First-principles data

When the recoil ejection of Cu from the surface of surface obtained by adding 8.4 Cl atoms per nm² to bare Cu(110) (kick along the outward normal to the Cu atom, which has 7 Cu-Cu and 2 Cu-Cl bonds to the surface and lies 1.82 Å below the highest atom, 0.72 nm² cell at 0 K, one trajectory after a recoil of 6.24 eV) is calculated with r2SCAN molecular dynamics, the angle of its flight from the normal (as the CuCl2 comes clear) is 12 degrees, the kinetic energy of its lateral motion (as the CuCl2 comes clear) is 0.02 eV, the kinetic energy of its rotation and vibration (as the CuCl2 comes clear) is 0.84 eV, the kinetic energy of the slab (as the CuCl2 comes clear) is 0.36 eV and the largest displacement in the slab (as the CuCl2 comes clear) is 0.27 Å.